Computed values

r2SCAN+rVV10 predicts that the hafnium telluride Hf2Te3 (space group P-1) has a heat of formation of -0.90 eV atom⁻¹.